DFT results

formula	symmetry	method	formation energy from the elements [eV per atom]	observed
KSnS$_2$Cl	Pnma, no. 62	r2SCAN	-1.15	-
Be2Zn7As6	P-1	r2SCAN	-0.17	-
In3AsP2	Imm2	r2SCANh	-0.41	-
TiVTc$_2$	P4/mmm, no. 123	r2SCAN	-0.51	-
Cd$_3$Ga$_2$Si$_2$As$_2$P$_2$S$_4$	Pc, no. 7	r2SCAN	-0.55	-
KZnGa$_3$P$_4$	P3m1, no. 156	r2SCAN	-0.51	-
Y$_2$W$_3$O$_{12}$	Pba2, no. 32	r2SCAN0	-2.80	Y2W3O12 (Pbcn): formation enthalpy -4740 kJ/mol, or -2.89 eV/atom
KBaIn$_2$Nb$_4$O$_{12}$	R$\bar{3}$m, no. 166	r2SCAN	-2.57	-